DFT results

DFT (PBEsol) gives tetragonal Au2Zn2In(100) (space group P4/mbm, No. 127) (11.7 Å film) an E_surf of 0.9 J/m2.
SevenNet-0 (machine-learned potential) gives orthorhombic ZrNi5Pt3 (space group Imm2, No. 44) a volume per atom of 14 Å³/atom.